Computed values

According to Boltzmann equation in PET-MAD (on a structure that the potential relaxed and DFT didn't), KBC7 (space group P-6m2) (temperature: 300) has a phonon MFP at 50% of cumulative κL at 300 K from the Boltzmann transport equation with an MLIP of 34.5 nm.
According to r2SCAN+rVV10, La6ZnIn (space group P4/mmm) has a magnetization M of 0.0 μB per atom.